DFT results

Task: estimate the r²SCAN+U result for CrSnO2 (chromium tin oxide) [P63/mmc, #194] (at a temperature of 600 K).
Answer: upper cut-off frequency enclosing 50% of the integrated spectral thermal conductivity κ(ω) 129 1/cm and upper cut-off frequency enclosing 90% of the integrated spectral thermal conductivity κ(ω) 300 1/cm

Q: What does r²SCAN+U give for Li8CoO6 (lithium cobalt oxide) [P63cm, #185]?
A: The isochoric specific heat capacity (298 K) is 1.27 kJ/(kg K).

Task: estimate the HSE06 result for p-type conduction in TlHoSe2 (thallium holmium selenide) [R-3m, #166].
Answer: largest ratio of power factor to scattering time at 300 K 2.4 ×10¹⁰ W/(m K² s), largest ratio of power factor to scattering time at 600 K 6.7 ×10¹⁰ W/(m K² s) and largest ratio of power factor to scattering time at 900 K 12 ×10¹⁰ W/(m K² s)

Q: What does r²SCAN+rVV10 give for SrY2Se4 (strontium yttrium selenide) [Cmcm, #63] (at a temperature of 300 K)?
A: The lattice thermal conductivity κL is 2.0 W m-1 K-1, the κL (isotopically pure) is 2.0 W m-1 K-1, the lattice thermal conductivity at a crystallite size of 100 nm is 1.6 W m-1 K-1, the thermal diffusivity of the lattice is 1.4 mm²/s, the volumetric specific heat at constant volume is 1.44 MJ/(m³ K) and the heat-capacity-weighted anharmonic linewidth-to-frequency ratio in percent is 2.2.